Computed values

Calculations on rock-salt YbSe (Fm-3m) with PBE0 yield an a of 5.962 angstrom. As measured, YbSe (Fm-3m) has a = 5.934 Å.
Calculations on inverse spinel NiFe2O4 (Imma) with vdW-DF-cx (remark: the same as without the splitting, since it is a metal in vdW-DF-cx) yield a highest zone-center phonon frequency with LO-TO splitting of 615 1/cm.